Crystal  Symmetry  Theory  Short-range HFX fraction α<sub>SR</sub> (tuned) [%]  WF spread Ω for the orbital used to tune the hybrid [Å²]
Zn<sub>3</sub>TeSe<sub>2</sub>  Cc  an optimally tuned hybrid (PBE-based)  35.9  3.43
Mg<sub>2</sub>CdS<sub>3</sub>  Fdd2  an optimally tuned hybrid (PBE-based)  34.9  2.40